First-principles data

ordered Ba$_{0.5}$Sr$_{0.5}$GaSn [P4mm]
functional: DFT (PBEsol)
frequency of the lowest Γ-point optical mode (negative values denote imaginary frequencies): 53.08 cm^-1
ρ$_{ph}$(300 K) in the ab plane: 53.32 uOhm cm
phonon resistivity ρ$_{ph}$ parallel to c at room temperature: 212.0 uOhm cm
EPC constant λ: 0.711
electron MFP at room temperature: 3.341 nm

Ag2BiGaTe4 [I-4]
functional: r2SCAN meta-GGA
frequency of the lowest Γ-point optical mode (negative values denote imaginary frequencies): 22.75 cm^-1
direction-averaged optical dielectric constant: 10.62
static refractive index n(0) averaged over directions: 3.259

IrCaKH$_6$ [F$\bar{4}$3m]
functional: HSE06 hybrid DFT
frequency of the lowest Γ-point optical mode (negative values denote imaginary frequencies): 124.5 cm^-1

La2AuCuGe2 [P3m1]
functional: PET-OMAD-S (machine-learned potential)
frequency of the lowest Γ-point optical mode (negative values denote imaginary frequencies): 69.79 cm^-1

TiWCu [P4/nmm]
functional: EAM (force field)
frequency of the lowest Γ-point optical mode (negative values denote imaginary frequencies): 99.79 cm^-1

Mg$_4$RbPAs$_2$ [P4/mmm]
functional: optPBE-vdW
frequency of the lowest Γ-point optical mode (negative values denote imaginary frequencies): 46.87 cm^-1

Mo$_3$CrV$_4$ [Fmmm]
functional: r2SCAN meta-GGA
frequency of the lowest Γ-point optical mode (negative values denote imaginary frequencies): 172.3 cm^-1

ScBa$_2$SbO$_6$ [Fm$\bar{3}$m], +0.75% biaxial strain parallel to (001)
functional: N12
frequency of the lowest Γ-point optical mode (negative values denote imaginary frequencies): 99.78 cm^-1
direction-averaged optical dielectric constant: 4.399
static refractive index n(0) averaged over directions: 2.097
birefringence Δn (n$_e$ − n$_o$): 0.003

Sb$_2$AlNAs$_2$ [P3m1]
functional: r2SCAN meta-GGA
frequency of the lowest Γ-point optical mode (negative values denote imaginary frequencies): 16.70 cm^-1

La$_2$MgY [Fm$\bar{3}$m]
functional: MACE-MPA-0 (machine-learned potential)
frequency of the lowest Γ-point optical mode (negative values denote imaginary frequencies): 75.62 cm^-1

AgAuSc [I4mm], -1% axial strain in the [110] direction
functional: DFT (PBEsol)
frequency of the lowest Γ-point optical mode (negative values denote imaginary frequencies): 113.5 cm^-1

Al$_6$AsP$_3$Sb$_2$ [P1]
functional: DFT (PBEsol)
frequency of the lowest Γ-point optical mode (negative values denote imaginary frequencies): 65.26 cm^-1